Computed values

Calculations on TiIn (space group Imma) with DFT (PBEsol) yield an average volume per atom of 18.8 A^3/atom.
With PBE0@PBE, we obtain for the ordered Sn0.5Ge0.5O2 (010) surface (space group P21/c) (t_film = 9.4 Å) an electron affinity χ of 6.01 eV.
Calculations on the zinc-blende MgTe (110) surface (t_film = 4.6 Å) with PBEsol+SOC (remark: doubtful: it includes the strain energy of another functional's geometry) yield a γ_surf of 0.32 J/m².
Calculations on ordered Sr0.75Ca0.25Si2 (space group C222) with r2SCAN meta-GGA yield an average distance from Ca to its 12 nearest neighbors of 3.262 Å.
With r2SCAN+D4, we obtain for a neutral oxygen monovacancy (site 5 of 10) in In4AsPO10 (space group P1) (32-atom simulation cell, with respect to the elemental phases) a formation energy of 2.81 eV.
Measurements on bulk AlN (adamantine, P63mc) find a band gap of 6.2 eV (300 K). With HSE06@PBE, we obtain for the wurtzite AlN (11-20) surface (space group P63mc) (t_film = 6.2 Å) a calculated min. direct gap of 4.088 eV.
Calculations on a two-dimensional structure of CrPS4 (space group C2/m) (number of layers: 1) with rev-vdW-DF2 yield an energy of cleavage of 0.30 J/m².
Calculations on the scheelite-type YAsO4 (001) surface (t_film = 5.6 Å) with PET-MAD-S 1.6 (machine-learned potential) yield a γ_surf of 0.89 J/m².
Calculations on MgS2 (space group R-3m) with MACE-MPA-0+D3(BJ) (machine-learned potential) yield an E_form of -1.00 eV/atom.
With DFT (PBE), we obtain for the AlGa2P3 (100) surface (space group Cmc21) (t_film = 5.8 Å) an electron affinity χ of 4.48 eV.
With DFT-LDA, we obtain for As substituting for Si in orthorhombic PtSi (space group Pnma) (1 in 16) an electronic density of states near the Fermi level (within about 0.4 eV) of 0.282 states/eV per atom.
Calculations on a two-dimensional structure of NbWS2Se2 (space group Cm) (4 layers thick) with DFT-LDA yield a calculated band gap of 0.00 eV.
With DFT-LDA, we obtain for a neutral In vacancy (site 3 of 6) in In8TeSeS6 (space group Cm) (32-atom cell, from the pure elements) (remark: doubtful: it includes the strain energy of another functional's geometry) a formation energy of 3.42 eV.
Calculations on a (110) film of VB (about 8 Å thick, with Ta for the outermost V) with DFT-LDA yield an electronic density of states near the Fermi level (within about 0.2 eV) of 0.611 states/eV per atom.
Calculations on the ordered Sc0.5Al0.5N (11-20) surface (space group P3m1) (t_film = 8.3 Å) with HSE06 hybrid DFT yield an electron affinity χ of 1.83 eV.
Calculations on AgAl5 (space group P2/m) with PET-OMat-S (machine-learned potential) yield an average volume per atom of 16.7 A^3/atom.
Calculations on a neutral tungsten-on-tantalum antisite in TaWS2Se2 (space group P3m1) (supercell of 24 atoms) with PBE+D3(BJ) yield an electronic density of states near the Fermi level (within about 0.4 eV) of 0.292 states/eV per atom.
Calculations on the AlWRu (11-20) surface (space group P3m1) (t_film = 5.7 Å) with r2SCAN meta-GGA yield a WF of 4.31 eV.
With DFT (PBE), we obtain for the (111) surface of PdPt3 (space group Pm-3m) (6.9 Å film) (remark: doubtful) an electronic density of states near the Fermi level (within about 0.2 eV) of 2.182 states/eV per atom.
Calculations on the (110) surface of half-Heusler TiCoSb (space group F-43m) (12.5 Å film) with PET-OMat-S (machine-learned potential) yield a γ_surf of 1.72 J/m².
Calculations on Ge2SnN4 (space group Pm) with DFT (PBEsol) yield a calculated band gap of 1.07 eV.
In experiments on ZrSSe (P-3m1), the band gap is 1.46 eV (single crystal, n-type, approximate). With rev-vdW-DF2, we obtain for a sheet of ZrSSe (space group P-3m1) (1 layer) a calculated band gap of 0.70 eV.
With PBEsol+D3, we obtain for a neutral Mg vacancy (site 3 of 3) in Mg6ZnO7 (space group C2/m) (42-atom cell, from the pure elements) (remark: doubtful: it includes the strain energy of another functional's geometry) a formation energy of 8.47 eV.
Calculations on a neutral O interstitial in TiIr2Al (space group P4/mmm) (32-atom cell, from the pure elements) with MACE-MPA-0 (machine-learned potential) yield a formation energy of -0.08 eV.